DFT results

Crystal & Case & Theory & Remark & Result \\
\hline
OH-terminated a-SiO$_{2}$, 4.1 OH/nm² & etch step (*O)2Si(OH)2 + HF(g) → (*O)2SiF(OH) + H2O(g) (HF replacing OH), at a site where one Si atom starts bonded to O at 1.60, O at 1.63, O at 1.64, O at 1.64 Å, 1.45 nm² cell & transition-state theory on ωB97M-V//r²SCAN+rVV10 & r2SCAN+rVV10 missed its lab check on barriers; one patch of a glass that a learned potential made; one site of one small amorphous model; the surface is metastable, as it has a lower form & log10 k (k in s⁻¹) at 25 °C, starting from the adsorbed state -4.9; log10 k (k in s⁻¹) at 250 °C, starting from the adsorbed state 2.4; log10 k (k in s⁻¹) at 600 °C, starting from the adsorbed state 6.3 \\
amorphous Si$_{3}$N$_{4}$ slab bearing 4.3 NH$_{2}$ and 4.3 NH per square nanometer of surface & etch step (*N)2(*NH)Si(NH2) + HCl(g) → (*N)2(*NH)SiCl + NH3(g) (HCl replacing NH2), at the Si that starts bonded to N at 1.71, N at 1.71, N at 1.81 and N at 1.85 Å, whose 1.71 Å bond breaks, 1.16 nm² cell & transition-state theory on HSE06-D3(BJ)//r²SCAN+rVV10 & r2SCAN+rVV10 missed its lab check on barriers; a higher saddle may lie on the way; a proton is already shared or passed in the adsorbed state; its edge-sharing tetrahedra may be unusually reactive; one patch of a glass that a learned potential made; one site of one small amorphous model; the saddle covers only a later part of the step; the surface is metastable, as it has a lower form & log₁₀ of the surface reaction rate constant k (s⁻¹) from the adsorbed state at 25 °C -16.1; log₁₀ of the surface reaction rate constant k (s⁻¹) from the adsorbed state at 250 °C -3.7; log₁₀ of the surface reaction rate constant k (s⁻¹) from the adsorbed state at 600 °C 2.9 \\